formula & space group & system & method & hole effective mass (harmonic mean over directions) [m0] \\
\hline
C4H3BrN2 & P2_1/c, #14 & at 1 gigapascals & r²SCAN+D4 & 1.639 \\